Computed values

Calculations on silicon-doped Hf$_{0.5}$Zr$_{0.5}$O$_{2}$, antipolar orthorhombic phase (Pbca), dopant concentration 6.25% of cation sites (in-plane lattice fixed to the polar phase's (001) plane at -2% biaxial strain, most stable orientation of this phase, one Hf$_{15}$Zr$_{15}$Si$_{2}$O$_{64}$ special quasirandom structure) with r2SCAN+rVV10 yield a mean q$_{B}$(Si) of 3.28 e, a mean q$_{B}$(Hf) of 2.73 e, a mean q$_{B}$(Zr) of 2.69 e and a mean q$_{B}$(O) of -1.37 e.
Calculations on antipolar orthorhombic (Pbca) ZrO2 with Si on 6.25% of the cation sites (clamped to the polar phase's (001) plane at +3% biaxial strain, in its own lowest orientation, one quasi-random Zr30Si2O64 cell) with r2SCAN+rVV10 yield a mean q$_{B}$(Si) of 3.27 e, a mean q$_{B}$(Zr) of 2.69 e and a mean q$_{B}$(O) of -1.36 e.